We ran transition-state theory on r2SCAN+rVV10 on the reaction CH3* + H* → CH4(g) (recombinative desorption) at two top atoms that face each other across a trough (In-CH3 and As-H) on otherwise clean InAs(110) surface (1.57 nm² slab cell) (remark: this method missed its lab check on barriers) and found that its log10 of the rate constant of crossing the barrier in s⁻¹ (400 °C) is 5.6, its log10 of the rate constant of crossing the barrier in s⁻¹ (550 °C) is 6.8 and its log10 of the rate constant of crossing the barrier in s⁻¹ (700 °C) is 7.6.